1. Zr₂Hf₂N₃ (space group R3m, No. 160), -1.5% (101̄0) biaxial strain: PET-OMAD-S (machine-learned potential) strain energy per atom 7.111 meV per atom, ⟨σ_∥⟩ (tension positive) -5.999 GPa